Computed values

MnRh₂Al₃ [P4/mmm] (+1.5% biaxial strain in the (001) plane, other dimensions held) was studied in r2SCAN, where its mean NN distance equals 2.604 Å, its shortest Mn–neighbor distance in the first coordination shell equals 2.665 Å and its distance from manganese to the furthest atom in its first coordination sphere equals 2.665 Å.
Within HSE06, RaMgPH [P3m1] (on the lattice of RaMgAsH) is found to have a mean NN distance of 2.300 Å and an average of the 3 shortest interatomic distances from the P site of 2.665 Å.
Within PBEsol, SrScAu₂Ga₂ [P3̄m1] (on the lattice of SrYAu2Ga2) is found to have a mean NN distance of 2.833 Å and an average of the 12 shortest interatomic distances from the Sc site of 2.985 Å.
Within r2SCAN, RbTcF₆ [Fm3̄m] (+3% biaxial strain in the (110) plane, other dimensions held) is found to have a mean NN distance of 2.002 Å, a shortest Rb–neighbor distance in the first coordination shell of 2.870 Å and a distance from rubidium to the furthest atom in its first coordination sphere of 2.941 Å.
Within HSE06, CaCd₂Zn₂Te₅ [R3m] (+1.5% uniaxial strain along [0001], other dimensions held) is found to have a mean NN distance of 2.771 Å, a shortest Ca–neighbor distance in the first coordination shell of 2.986 Å and a distance from calcium to the furthest atom in its first coordination sphere of 3.154 Å.
SrYRu₂Ge₂ [P4mm] (on the lattice of SrCaRu2Ge2) was studied in r2SCAN, where its mean NN distance equals 2.689 Å and its average of the 9 shortest interatomic distances from the Y site equals 3.032 Å.
Within r2SCAN, ScNbO4 [P2/c] (on the lattice of AlNbO4) is found to have a mean NN distance of 1.885 Å and an average of the 6 shortest interatomic distances from the Sc site of 2.023 Å.
Y3Pt2Zn [P4/mmm] (on the lattice of Y3Co2Zn) was studied in r2SCAN, where its mean NN distance equals 2.974 Å and its average of the 8 shortest interatomic distances from the Pt site equals 2.977 Å.
Within r2SCAN, zinc blende boron nitride (+0.75% shear strain between [110] and [001]) is found to have a mean NN distance of 1.559 Å, a shortest N–neighbor distance in the first coordination shell of 1.559 Å and a distance from nitrogen to the furthest atom in its first coordination sphere of 1.570 Å.
Within r2SCAN, CsYSeTe [R3m] (on the lattice of CsAcSeTe) is found to have a mean NN distance of 3.312 Å and an average of the 6 shortest interatomic distances from the Y site of 3.143 Å.
Within HSE06, SrMgS₂O₈ [P3̄m1] (on the lattice of CaMgS2O8) is found to have a mean NN distance of 1.596 Å and an average of the 6 shortest interatomic distances from the Sr site of 2.581 Å.
CsRbLi₂I₄ [Imm2] (+2% biaxial strain in the (100) plane, other dimensions held) was studied in r2SCAN, where its mean NN distance equals 3.055 Å, its shortest Cs–neighbor distance in the first coordination shell equals 3.859 Å and its distance from cesium to the furthest atom in its first coordination sphere equals 4.878 Å.
Ca₂SrTi₂O₇ [I4/mmm] (on the lattice of Ca2SrHf2O7) was studied in r2SCAN, where its mean NN distance equals 2.134 Å and its average of the 6 shortest interatomic distances from the Ti site equals 2.027 Å.
Within HSE06, Mg2ZnPb3Se3Te3 [Cm] (on the lattice of Mg2ZnCd3Se3Te3) is found to have a mean NN distance of 2.805 Å and an average of the 4 shortest interatomic distances from the Pb site of 3.135 Å.
Ca4N2ClI [R-3m] (+2.4% biaxial strain in the (11-20) plane, other dimensions held) was studied in HSE06, where its mean NN distance equals 2.657 Å, its shortest Cl–neighbor distance in the first coordination shell equals 3.042 Å and its distance from chlorine to the furthest atom in its first coordination sphere equals 3.063 Å.
Within r²SCAN+rVV10, GeSn₃S₇Se [P3m1] (on the lattice of HfSn3S7Se) is found to have a mean NN distance of 2.564 Å and an average of the 6 shortest interatomic distances from the Ge site of 2.495 Å.